compound	case	functional	remark	result
RuO4* → RuO3* + O* on Ru(0001) precovered with 5.9 CO/nm²	slab cell with a surface area of 1.02 nm²	harmonic transition-state theory on rev-vdW-DF2	this method missed its lab check on clean surfaces' barriers; may be too fast, as any rise to the separated fragments isn't counted	log10 of the unblocked reaction probability per gas-surface encounter at 300 °C (no blocking by the layer) 0.0
Mo((CH3)3CN)2(N(CH3)2)2* dissociating to Mo((CH3)3CN)2(N(CH3)2)* + N(CH3)2* on Mo(110) with θ(Si) = 11.4 nm⁻²	slab cell with a surface area of 1.75 nm²	harmonic transition-state theory on RPBE//rev-vdW-DF2	the surface itself rearranges; may be too fast, as any rise to the separated fragments isn't counted	common logarithm of the reaction probability per molecule striking the surface from the gas at 300 °C -26.0
the reaction Al(CH3)3* → Al(CH3)2* + CH3* on Rh(211) precovered with 5.6 Cl per nm²	1.07 nm² cell	harmonic transition-state theory on rev-vdW-DF2	this method missed its lab check on clean surfaces' barriers; the saddle has no imaginary mode on a rigid slab; the layer rearranges into a higher form than its reference, and a lower one may exist; may be too fast, as any rise to the separated fragments isn't counted	log10 of the unblocked reaction probability per gas-surface encounter at 300 °C (no blocking by the layer) 0.0